Crystal, Symmetry, Case, Theory, Result
Zr6MnAu, Cmmm, -, DFT (r2SCAN), lattice constant a 6.709 Å; lattice constant b 14.80 Å; lattice constant c 3.305 Å; density 8.088 g/cm³; mean distance to the nearest neighbour 2.883 Å; mean distance from Au to its 14 nearest neighbours 3.149 Å
TiMoC2 (titanium molybdenum carbide), R-3m, "(10-10)-oriented surface, 3.5 Å thin film", N12-SX, work function 3.61 eV